First-principles data

r²SCAN predicts that MnNi2Si (space group Fm-3m) has a total magnetic moment per atom of 1.06 μ_B/atom. LDA gives trigonal SnTiS₃Se (space group P3m1, no. 156) a total magnetic moment per atom of 0.00 μ_B/atom. GGA-PBE gives hexagonal ordered CoPdSi₀.₅Ge₀.₅ (space group P6̄m2, no. 187) (remark: not the ground state) a total magnetic moment per atom of 0.38 μ_B/atom. PBE+U predicts that rhombohedral FeCr₄Li₅O₁₀ (space group R3̄m, no. 166) has a total magnetic moment per atom of 0.85 μ_B/atom. r²SCANh predicts that rhombohedral Co₃TaLi₄O₈ (space group R3̄m, no. 166) (uniaxial strain ε = -4.5% along [0001]) has a total magnetic moment per atom of 0.62 μ_B/atom. LDA gives PdReSe4 (space group P3m1) (at 0.5 GPa) a total magnetic moment per atom of 0.15 μ_B/atom. LDA gives Co3Ni3Cd2C2 (space group P4mm) (+0.5% biaxial strain in the (110) plane) a total magnetic moment per atom of 0.00 μ_B/atom. r²SCAN+rVV10 predicts that rhombohedral nickel dibromide (space group R3̄m, no. 166) has a total magnetic moment per atom of 0.00 μ_B/atom. GGA-PBE predicts that V7Ru6C8 (space group P6/m) has a total magnetic moment per atom of 0.00 μ_B/atom. LDA predicts that MnFeAl2Sn2 (space group P-4m2) (-3.6% biaxial strain in the (001) plane, other dimensions held) has a total magnetic moment per atom of 0.38 μ_B/atom. r²SCAN predicts that tetragonal VCrBiO₆ (space group P4₂nm, no. 102) has a total magnetic moment per atom of 0.00 μ_B/atom. GGA-PBE predicts that monoclinic FeMnAs₂O₆ (space group Cm, no. 8) (under biaxial strain of +1% in the (001) plane, other dimensions fixed) has a total magnetic moment per atom of 0.84 μ_B/atom.